Simulation summary

HgMg<sub>5</sub>Se<sub>4</sub>Te<sub>2</sub> [P3m1]
functional: PET-OMat-S (machine-learned potential)
remark: without LO-TO splitting
highest-frequency Γ mode without LO–TO splitting: 301 cm-1

TiIn<sub>2</sub>AlO<sub>6</sub> [R3]
functional: CHGNet 0.3.0 (machine-learned potential)
remark: without LO-TO splitting
highest-frequency Γ mode without LO–TO splitting: 649 cm-1

SrLa2Ni3Ag3 [P-62m]
functional: PET-OMat-S (machine-learned potential)
remark: without LO-TO splitting
highest-frequency Γ mode without LO–TO splitting: 206 cm-1

In2Al5P7 [R3m]
functional: PET-OMAD-S (machine-learned potential)
remark: without LO-TO splitting
highest-frequency Γ mode without LO–TO splitting: 455 cm-1

Hf<sub>2</sub>ZnAl [Pmmm]
functional: HSE12
remark: without LO-TO splitting
highest-frequency Γ mode without LO–TO splitting: 281 cm-1

pseudobrookite Sc<sub>2</sub>TiO<sub>5</sub>
functional: rigid-ion Morse (force field)
remark: without LO-TO splitting
highest-frequency Γ mode without LO–TO splitting: 871 cm-1

AlMo<sub>5</sub> [Cmmm]
functional: HSE06 hybrid DFT
remark: without LO-TO splitting
highest-frequency Γ mode without LO–TO splitting: 326 cm-1

Sc<sub>6</sub>Ru<sub>3</sub>Pt<sub>2</sub> [Immm]
functional: PET-OMat-S (machine-learned potential)
remark: without LO-TO splitting
highest-frequency Γ mode without LO–TO splitting: 283 cm-1

ordered NbMo<sub>0.5</sub>W<sub>0.5</sub>Se<sub>5</sub> [P-4m2]
functional: PET-OMAD-S (machine-learned potential)
remark: without LO-TO splitting
highest-frequency Γ mode without LO–TO splitting: 337 cm-1

TiZnGa [P63/mmc]
functional: DFT-LDA
remark: without LO-TO splitting
highest-frequency Γ mode without LO–TO splitting: 276 cm-1

L10 MnPd [P4/mmm]
functional: DFT (PBEsol)
remark: not the ground state; without LO-TO splitting
highest-frequency Γ mode without LO–TO splitting: 222 cm-1

SrTiF<sub>6</sub> [R-3m]
functional: MACE-MPA-0 (machine-learned potential)
remark: without LO-TO splitting
highest-frequency Γ mode without LO–TO splitting: 602 cm-1

Ba<sub>2</sub>SiOSe<sub>3</sub> [P2<sub>1</sub>/m]
functional: SevenNet-l3i5+D3(BJ) (machine-learned potential)
remark: without LO-TO splitting
highest-frequency Γ mode without LO–TO splitting: 929 cm-1

VFe2Al [Fm-3m], +1% biaxial strain in the (001) plane
functional: r2SCAN meta-GGA
remark: without LO-TO splitting
highest-frequency Γ mode without LO–TO splitting: 391 cm-1

Cu<sub>3</sub>Ta<sub>13</sub> [Amm2]
functional: EAM (force field)
remark: without LO-TO splitting
highest-frequency Γ mode without LO–TO splitting: 184 cm-1

PdCu<sub>4</sub> [Immm]
functional: DFT (PBEsol)
remark: without LO-TO splitting
highest-frequency Γ mode without LO–TO splitting: 242 cm-1